ZnAuMn (P-62m, no. 189) / r2SCAN / R at λ = 450 nm: 56 % / R at λ = 550 nm: 64 % / R at λ = 633 nm: 70 % / R at λ = 650 nm: 70 %
RbCoRuF6 (P-1) / r²SCAN+U / total magnetic moment per atom: 0.11 Bohr magnetons per atom
Ag3(O2)F2 (C2/m) / r2SCAN / ⟨V_Bader⟩(Ag): 16.6 Å3 / ⟨V_Bader⟩(O): 10.8 Å3 / ⟨V_Bader⟩(F): 11.7 Å3
BiNiIrO6 (P42nm) / r²SCAN+U / modulus of rigidity (G): 78.0 GPa / E: 203 GPa / Poisson's ratio σ: 0.30 / crystallographic density Dx: 8.80 g/cm³ / K: 167 GPa / elastic anisotropy (universal index): 2.1
Mn4HfGe6 (Fmm2, no. 42) / HSE06 / calculated electronic band gap: 0.00 eV
PuCoNaCl6 (P-31c, no. 163) / r²SCAN+U / Co-site μ_spin magnitude (incl. SOC): 2.68 Bohr magnetons / Pu-site μ_spin magnitude (incl. SOC): 4.56 Bohr magnetons
strontium chlorovanadate (P6_3/m, no. 176) / r2SCAN / electron effective mass m*: 14.00 mₑ
Ba2Ni3O8 (C2/m) / r²SCAN+U / number of electrons in occupied 5p states per Ba atom: 5.8 / occupied Ba 5p band centre relative to the VBM: -10.87 eV / number of electrons in occupied 3d states per Ni atom: 8.0 / occupied Ni 3d band centre relative to the VBM: -3.89 eV / number of electrons in occupied 2p states per O atom: 5.0 / occupied O 2p band centre relative to the VBM: -2.79 eV
CrAlBa2Te5 (Cmc2_1, no. 36) / r²SCAN+rVV10 / ratio of bulk to shear moduli (K/G): 1.92 / P-wave velocity VP: 3.21 km/s / shear wave velocity: 1.78 km/s / vm: 1.99 km/s / Debye temperature TD: 184 K / minimum lattice thermal conductivity: 0.36 W/m-K
Sn2Hf6As (P-62m, no. 189) / r2SCAN / bare conduction-electron plasma energy Ep: 2.40 eV / smallest principal Drude plasma energy ħω_p: 1.52 eV / lowest volume plasmon energy Ep: 17.55 eV / solar absorptance of an opaque sample: 44 % / visible light transmittance of a 10 nm film: 20 % / spectral width of the indefinite-permittivity range: 0.00 eV
Al2PtPdBa (P4/nmm, no. 129) / r2SCAN / cell volume per atom: 21.1 Å3/atom
Cu3Ni4Si (I4/mmm, no. 139) / r2SCAN / Ni 3d partial density of states at the Fermi level per eV per Ni atom: 0.44 / Cu 3d partial density of states at the Fermi level per eV per Cu atom: 0.16 / Si 3p partial density of states at the Fermi level per eV per Si atom: 0.29